First-principles data

Crystal	Space group	Case	Functional	Result	measured
MgSO3·5H2O	P1	-	r²SCAN+rVV10	shear modulus 17 GPa; Young's modulus 43 GPa	-
CdZn2TeSe2	Cc	(010) surface	r²SCAN+rVV10	ionization potential 5.76 eV	-
orthorhombic BaLu₂Se₄	Pnma	-	DFT-r2SCAN	density 6.83 g/cm³; energy above competing phases -57 meV/atom; cohesive energy 5.21 eV/atom	density 6.97 g/cm³ (CaFe2O4 type, X-ray)
orthorhombic B₂HfNi₅O₁₀	Pnma	-	r²SCAN+U	density 6.17 g/cm³; energy above competing phases -2 meV/atom	-